Simulation summary

Task: estimate the r²SCAN result for orthorhombic ZrSb [Cmcm, #63] (remark: the magnetic order is undecided).
Answer: total magnetic moment per atom 0.06 μ_B/atom

Task: estimate the r²SCAN result for the orthorhombic Pt3Si2(100) surface [Cmcm, #63].
Answer: surface energy per unit area 1.28 J m-2

Task: estimate the r²SCAN result for orthorhombic BaSr2IrO5 [Immm, #71].
Answer: formation enthalpy -2.37 eV per atom

In the lab, CaTiO3 (orthorhombic perovskite, Pnma) shows a smallest direct gap of 3.5 eV (Gamma-Gamma, approximate).
Task: estimate the HSE06 result for tetragonal CaTiO3 [I4/mcm].
Answer: theoretical smallest direct band-gap energy Eg,dir 3.87 eV

Task: estimate the r2SCAN+rVV10 result for orthorhombic ZnAlPSe [Pmn2_1, #31].
Answer: volume 21.3 Å³ per atom

Q: What does r²SCAN give for rhombohedral Hf5BN4 [R-3m, #166]?
A: The volume is 12.1 Å³ per atom.

Q: What does r²SCAN give for the cubic V3Zn(211) surface [Pm-3n, #223]?
A: The WF is 3.99 eV.

Task: estimate the DD-r2SCANH with spin-orbit coupling result for tetragonal PbZrO4 [I4_1/a, #88].
Answer: lowest direct band-to-band transition energy minus band gap in DD-r2SCANH 0.00 eV

Q: What does the Bethe-Salpeter equation for an X-ray absorption spectrum (on r2SCAN's bands) give for Li2SiO3 [Cmc21] (remark: at one of O's 2 sites)?
A: The BSE absorption cross-section at the first O K-edge peak is 2.76 Mb.

Task: estimate the G0W0 from r2SCAN result for monoclinic Nb2PdS6 [C2/m, #12].
Answer: inelastic lifetime τ of 2 eV electrons in the G0W0 approximation 6.1 fs, hot-electron inelastic mean free path at 2 eV calculated with G0W0 1.3 nm, hot-electron inelastic mean free path at 5 eV calculated with G0W0 0.5 nm, hot-hole lifetime at 2 eV (G0W0) 7.4 fs and G0W0 hole inelastic mean free path at 2 eV 1.5 nm

Task: estimate the HSE06 result for monoclinic LiSrSbS3 [P2_1/c, #14] (temperature: 300).
Answer: κL along c at 300 K (HSE06, phonon BTE) 1.08 W/(m K)

Q: What does r²SCAN give for hexagonal CoIn8 [P-62m, #189]?
A: The volume is 23.5 Å³ per atom.

Task: estimate the r²SCAN result for tetragonal PrAlSi [I4_1md, #109] (remark: only rough, in a semimetal).
Answer: ωp,mid/ωp,max (principal values) 1

Q: What does r²SCAN give for Y5S4Br [I4/m]?
A: The relative width of the superconducting gap distribution on the Fermi surface in r2SCAN, with any spin-orbit coupling correction is 58 %, the clean-limit λL (r2SCAN, SOC-corrected where applicable) is 67 nm, the ξ0 (clean limit, r2SCAN + any SOC correction) is 55 nm, the electron–phonon coupling constant times mean square phonon energy (r2SCAN, including any spin–orbit correction) is 230 meV² and the r2SCAN logarithmically averaged phonon energy ħω_log, with the spin-orbit coupling correction if any is 12.5 meV.

Q: What does r2SCAN+rVV10 give for monoclinic Co3PtTe8 [C2/m, #12]?
A: The density is 8.32 g/cm³, the E_compound − E_competing phases is 19 meV per atom, the energy of cohesion is 3.66 eV per atom and the total DOS at the Fermi energy is 0.40 per eV per atom.

Task: estimate the r2SCAN+rVV10 result for the tetragonal In4As3Te(114) surface [I-42m, #121].
Answer: surface energy per unit area 0.48 J m-2

When ZnGa2O4 (Fd-3m) is measured, the density is 6.1544 g/cm³.
Task: estimate the r²SCAN result for cubic spinel zinc gallium oxide.
Answer: density 6.18 g/cm³, E_compound − E_competing phases -54 meV per atom and energy of cohesion 4.66 eV per atom

Task: estimate the PBEsol result for cubic Ho3SnN [Pm-3m, #221].
Answer: shear elastic modulus 66 GPa and tensile modulus 164 GPa

Task: estimate the r²SCAN result for tetragonal tin monophosphide.
Answer: theoretical electronic band gap 0.00 eV

Task: estimate the r²SCAN result for the orthorhombic Nd3As2Se(010) surface [Immm, #71].
Answer: WF 2.96 eV

Task: estimate the r²SCAN result for triclinic GaTiOF5 [P1, #1].
Answer: volume 12.6 Å³ per atom

Task: estimate the r²SCAN result for orthorhombic Hg2BeTe3 [Cmc2_1, #36].
Answer: static dielectric constant 16.6

Task: estimate the HSE06 result for orthorhombic CuAuS [Pbcm, #57].
Answer: theoretical smallest direct band-gap energy Eg,dir 2.37 eV

In the lab, Ti2O3 (corundum type, R-3c) shows a density of 4.58 g/cm³ (298 K).
Q: What does r2SCANh give for Th2S3-type Ti2O3 [Pnma]?
A: The theoretical smallest direct band-gap energy Eg,dir is 0.93 eV, the density is 5.35 g/cm³ and the E_compound − E_competing phases is 11 meV per atom.

Task: estimate the r2SCAN+U result for monoclinic Na4CuO3 [Cc, #9].
Answer: density 2.93 g/cm³ and E_compound − E_competing phases 29 meV per atom

Q: What does r²SCAN give for orthorhombic HoCd3Pb [Cmmm, #65]?
A: The volume is 23.8 Å³ per atom.

Q: What does r²SCAN give for the monoclinic Ti5O2(510) surface [C2/c, #15]?
A: The WF is 3.90 eV.

Task: estimate the r²SCAN result for trigonal Ti4Al2ON [P-3m1, #164].
Answer: shear elastic modulus 116 GPa and tensile modulus 283 GPa

Task: estimate the r²SCAN result for trigonal La6MnSn2S14 [P3, #143].
Answer: density 4.65 g/cm³, E_compound − E_competing phases -5 meV per atom and energy of cohesion 5.12 eV per atom

Task: estimate the r2SCAN+rVV10 result for tetragonal BaCdAsF [P4/nmm, #129].
Answer: shear elastic modulus 29 GPa and tensile modulus 74 GPa

Q: What does r2SCAN+U give for orthorhombic ferrous selenate (FeSeO4) [Cmcm, #63]?
A: The shear elastic modulus is 36 GPa and the tensile modulus is 91 GPa.

Task: estimate the rev-vdW-DF2 result for trigonal NdPa2O6 [P-3m1, #164] (remark: 4f levels left out).
Answer: theoretical electronic band gap 0.00 eV